Computed values

| Formula | System | Functional | Remark | Formation energy (against NH3(g) and H2(g)) [eV] |
|---|---|---|---|---|
| NH2 adsorbed on a Ru(0001) slab already carrying 1.9 Me-amd per nm² | 1.59 nm² cell, Me-amd: N,N'-dimethylacetamidinate | r2SCAN+rVV10//rev-vdW-DF2 | the same calculation in rev-vdW-DF2 missed its lab check on clean surfaces | -0.56 |
| NH2NH on Rh(111) in the presence of preadsorbed Cp (1.9 × 10¹⁴ cm⁻²) | in-plane cell area 1.57 nm² | RPBE//rev-vdW-DF2 | the same calculation in rev-vdW-DF2 missed its lab check on clean surfaces | 1.92 |